Calculated properties

According to PET-OMat-S+D3(BJ) (machine-learned potential), ordered chalcopyrite P2SnZn has a volume of 22.3 Å³/atom.